Calculated properties

## FeRuPd2Ni4B4 in Amm2
BEEF-vdW results
remark: doubtful: it includes the strain energy of another functional's geometry
mixing enthalpy with respect to Fmm2 FePdNi$_2$B$_2$ and Fmm2 RuPdNi$_2$B$_2$: 5.428 meV per atom